When GaIn7Si8O28 (space group C2, no. 5) is calculated with r2SCANh, the volume is 11.7 Å³/atom.

We ran r2SCAN meta-GGA on ZrLu2O5 (space group C2/c, no. 15) and found that its formation energy is -3.75 eV/atom.

We ran r2SCAN meta-GGA on the neutral S vacancy in ullmannite-type IrBiS and found that its change of the net moment by a vacancy is 0.00 μB.

When Cu2MgSnS4 (space group I-42m) is calculated with HSE06 hybrid DFT, the volume is 20.9 Å³/atom.

When BiSc6Se5 (space group C2/m) is calculated with r2SCAN meta-GGA, the formation energy is -1.62 eV/atom.

When Ba2Zr3S8 (space group C2/m) is calculated with r2SCAN meta-GGA, the volume is 27.8 Å³/atom.

When Te2SeO7 (space group Pmn2_1, no. 31) is calculated with derived from HSE06+D3, and from the study of self-trapping (r2SCAN+rVV10, with the carrier's self-interaction removed), with any spin-orbit correction, the calculated band gap, with any spin-orbit shift, less the depth of the self-trapped hole's level is 3.03 eV.

We ran r2SCAN+rVV10 on WKN2 (space group I-42d, no. 122) and found that its calculated band gap is 0.00 eV.

We ran r2SCAN meta-GGA on rock-salt InP(210) surface and found that its work function is 4.66 eV. Experimentally, InP (zincblende, F-43m) has a work function of 4.65 eV.

When Ni4La3P4(001) surface (space group Immm, no. 71) (nonmagnetic calculation) is calculated with r2SCAN meta-GGA, the work function is 2.16 eV.

When Be16ZrGe15As32 (space group P-4, no. 81) is calculated with r2SCAN meta-GGA, the volume is 20.0 Å³/atom.

When Ca6Si2O (space group P2_1/c, no. 14) is calculated with r2SCAN meta-GGA, the shear modulus is 31 GPa and the Young's modulus is 72 GPa.

We ran r2SCAN meta-GGA on IrHoSr2O6 (space group C2/m, no. 12) and found that its energy to give off O2 is 3.48 eV per molecule and its mass that the first step gives off as O2 is 4.5 %.

When Co3Mg2Si (space group R-3m, no. 166) is calculated with DFT (PBEsol), the bulk modulus is 142 GPa.

When Ba7GeTa32O88 (space group P312, no. 149) is calculated with r2SCAN meta-GGA, the net magnetic moment is 0.00 μB/atom.

We ran r2SCAN+rVV10 on the (110) surface of ZrNb2C (space group Cmmm) and found that its surface energy is 2.75 J/m2.

When Al6Fe10B(0001) surface (space group P-31m, no. 162) is calculated with r2SCAN meta-GGA, the adsorption energy of H by r2SCAN is -0.52 eV, the adsorption energy of CO by r2SCAN is -1.88 eV and the adsorption energy of H less that of CO by r2SCAN is 1.36 eV.

When IrAsSe (space group P213) is calculated with QSGW, the least direct gap by QSGW is 2.62 eV.

We ran r2SCAN meta-GGA on the (131) surface of ZnSc6S4 (space group C2/m) and found that its adsorption energy of whole NH3 in r2SCAN is -0.95 eV.

We ran r2SCAN meta-GGA on MgNaN (space group P4/nmm, no. 129) and found that its density is 2.51 g/cm³, its energy above competing phases is 90 meV/atom and its cohesive energy is 2.97 eV/atom.

When Bi3Au3Ba (space group P6_3/m, no. 176) is calculated with r2SCAN meta-GGA, the density is 11.23 g/cm³, the energy above competing phases is 22 meV/atom, the cohesive energy is 3.13 eV/atom and the states at Fermi level is 0.26 per eV per atom.

We ran r2SCAN meta-GGA on the (11-23) surface of Hf3Ru4In (space group R-3m) and found that its work function is 4.02 eV.

When the neutral O vacancy in RbErSeO3Cl2 (space group P2_1/c, no. 14) is calculated with r2SCAN meta-GGA (remark: 4f moments left out), the change of the net moment by a vacancy is 0.00 μB.

We ran r2SCAN+rVV10 on Ag2Y5Sb (space group I4/mcm, no. 140) and found that its volume is 26.5 Å³/atom.